First-principles data

rVV10 gives a nanosheet of S2SnTe2W (Cm) (2 ML) (remark: doubtful) a WF of 5.35 eV.
r2SCAN+SOC predicts that a neutral missing indium atom in intermetallic Au9CuIn2 (P4/mmm) (supercell size: 24 atoms) has a DOS within ~0.4 eV of E_F of 0.307 states/eV per atom.